Computed values

formula  space group  theory  volume [Å³/atom]
BiICl2  Cmcm, no. 63  r2SCAN+rVV10  29